LiNbO3-type TaLiO3, Co(Li) defect / r2SCAN meta-GGA / local magnetic moment on the Co atom in charge state +5, within its PAW sphere: 1.26 μB / local magnetic moment on the Co atom in charge state +4, within its PAW sphere: 1.18 μB / local magnetic moment on the Co atom in charge state +3, within its PAW sphere: 0.86 μB / local magnetic moment on the Co atom in charge state +1, within its PAW sphere: 2.66 μB / local magnetic moment on the Co atom in charge state 0, within its PAW sphere: 2.03 μB